Compound, Functional, Remark, Result
tetragonal silver indium telluride (110) on cubic cadmium telluride (110), r2SCAN+rVV10, not checked against measurements, VBM of AgInTe2 relative to CdTe 0.33 eV; CBM of AgInTe2 relative to CdTe -0.21 eV
rhombohedral barium titanate (11-20) on orthorhombic strontium stannate (001), r2SCAN+rVV10 with HSE06 band edges, -, VBM of BaTiO3 relative to SrSnO3 0.05 eV; CBM of BaTiO3 relative to SrSnO3 0.15 eV
rhombohedral copper gallium oxide (01-12) on cubic zinc gallate (100), r2SCAN+rVV10 with HSE06 band edges, -, VBM of CuGaO2 relative to ZnGa2O4 3.48 eV; CBM of CuGaO2 relative to ZnGa2O4 1.50 eV
hexagonal Ba4Ta2O9(10-10) on rhombohedral copper aluminum oxide (01-12), r2SCAN+rVV10 with HSE06 band edges, -, VBM of Ba4Ta2O9 relative to CuAlO2 -0.77 eV; CBM of Ba4Ta2O9 relative to CuAlO2 1.34 eV